Calculated properties

HSE gives a Pt-for-Ag substitution (PtAg) in La6AgGa [C2/m] (1-in-4 replacement) a density of states within about 0.4 eV of the Fermi energy of 0.990 states/eV per atom.